First-principles data

With PBEsol, we obtain for hexagonal Sr2Hg2I in P63/mmc, hexagonal an intrinsic (phonon-limited) resistivity along the easy transport direction at room temperature of 36.47 μΩ·cm, a ratio of the largest to the smallest principal resistivity of 38.38, a phonon-limited electrical resistivity at 77 K from the Ziman formula of 12.72 μΩ·cm, a phonon-limited (1/ρ)(dρ/dT) at room temperature of 0.338 % per K, a Drude scattering time τ at room temperature of 8.8 fs and an unscreened plasma energy ħω_p calculated with the PBEsol functional of 3.20 eV.
With GW (G₀W₀@r2SCAN), we obtain for HfSeS2 in Pm (start: r²SCAN) a calculated VBM–CBM gap of 1.5 eV.
Calculations on monoclinic Tl2TeO3 in P21/c, monoclinic with DD-RSH-CAM with spin-orbit coupling yield a calculated smallest vertical gap relative to the band gap E_g, both from DD-RSH-CAM of 0.11 eV.
With r2SCAN, we obtain for tetragonal SrTlIn3 in I4mm, tetragonal a cell volume per atom of 30 Å3/atom.
Calculations on AgCO2 in C2/m with r2SCAN+D4 (remark: without LO-TO splitting) yield a highest phonon wavenumber at q = 0 (without LO–TO splitting) of 1648 cm-1.
With r2SCAN, we obtain for monoclinic KSbS2 in C2/c, monoclinic an ε_inf of 5.07, a minimum optical phonon frequency at q = 0 of 50 cm-1 and an ω_max(Γ) with LO–TO splitting of 348 cm-1.
With PBEsol, at 300 K with vibrations, we obtain for rhombohedral PuCo6Ni6B6 in R-3m, rhombohedral a PBEsol volume at room temperature including vibrational effects of 9.74 Å3/atom.
With r2SCAN, we obtain for tetragonal K2TeI4 in P4/mmm, tetragonal an ε_inf of 3.99.
With HSE06, we obtain for cubic RhSbS in P213, cubic a calculated E_g^dir of 1.83 eV.
With r2SCAN+rVV10 with independent particles and r2SCAN+rVV10's gap, at long wavelengths, we obtain for hexagonal RbSnAs in P63mc, hexagonal an independent-particle birefringence Δn in the long-wavelength limit of 0.336 and a n(0) (IPA) of 3.11.
Calculations on tetragonal Cs2Cd2IBr5 in I422, tetragonal with r2SCAN+rVV10 yield a cell volume per atom of 34 Å3/atom.
With HSE06, we obtain for SrBr2·H2O in Pnma a calculated VBM–CBM gap of 5.6 eV.
With derived from harmonic phonons (r2SCAN+U, with PBEsol+U's Born charges), we obtain for Li4MnOF4 in I4/mmm a r2SCAN+U lattice heat capacity per unit volume at 298 K in the harmonic approximation of 3.83 MJ/(m³·K).
With r2SCAN, we obtain for Cs2PoSeS in C2/m (remark: without LO-TO splitting) a highest phonon wavenumber at q = 0 (without LO–TO splitting) of 229 cm-1.
With r2SCAN, we obtain for pyrochlore La2Sn2O7 an ε_elec from r2SCAN of 4.19.
With r2SCAN, we obtain for tetragonal Mn3Pt in I4/mmm, tetragonal a net spin moment of 0.0 μ_B/atom.